reaction Rh(MeCp)(chd)* → Rh(chd)* + (MeCp)* on Rh(100), chd: 1,3-cyclohexadiene by optB88-vdW//rev-vdW-DF2 (remark: this method puts whole depositions too far uphill; an adsorbed state has a lower form, perhaps behind a barrier) → reaction energy (each species adsorbed separately) -2.90 eV
reaction AlH3(N(CH3)3)* → AlH2(N(CH3)3)* + H* on Al/Cu-terminated η2-CuAl(001) (axes b < c < a) by RPBE//rev-vdW-DF2 (remark: this method puts whole depositions too far uphill) → reaction energy (each species adsorbed separately) 0.23 eV
reaction Ni(CH3CH(CH2)CH3)Cl* + H* → NiCl* + CH3CH(CH3)CH3* on Al-terminated Ni2Al3(10-11) by optB88-vdW//rev-vdW-DF2 (remark: this method puts whole depositions too far uphill) → reaction energy (each species adsorbed separately) 0.06 eV
fluorinated beta-Ga₂O₃(010), 11.6 F/nm², ligand transfer F* + SiBr(CH3)3 → Br* + SiF(CH3)3, which hands Br to a top Ga atom (originally bonded to 3 F and 2 O), lateral cell area of 1.37 nm² by rev-vdW-DF2//r²SCAN+rVV10 (remark: not checked against measurements; the ligand ends on another atom; the surface is metastable, as it has a lower form) → reaction energy (from the separated reactants to the separated products) -0.87 eV, desorption energy of the gaseous product 0.35 eV
dissociation of adsorbed CH₃ into adsorbed CH₂ and H on Ir(211) with 8.2 preadsorbed CH₃ per nm², simulation cell of 1.09 nm² in the surface plane by r²SCAN+rVV10//rev-vdW-DF2 (remark: not checked against measurements; the layer rearranges into a higher form than its reference, and a lower one may exist) → reaction energy (each species adsorbed separately) -0.27 eV
RuO₂(a) → RuO(a) + O(a) on RuAl(110)-Al/Ru by RPBE//rev-vdW-DF2 (remark: this method puts whole depositions too far uphill) → reaction energy (each species adsorbed separately) -0.54 eV
reaction HfH(NH2)CpCl* → HfHCpCl* + NH2* on Hf/N-terminated HfN(100) by optB88-vdW//rev-vdW-DF2 (remark: this method puts whole depositions too far uphill) → reaction energy (each species adsorbed separately) 0.72 eV
the reaction CH3C(O)CHCCH* → CH2C(O)CHCCH* + H* on Sc/Si-terminated ScSi(010) (axes c < a < b) by optB88-vdW//rev-vdW-DF2 (remark: not checked against measurements) → reaction energy (each species adsorbed separately) 0.10 eV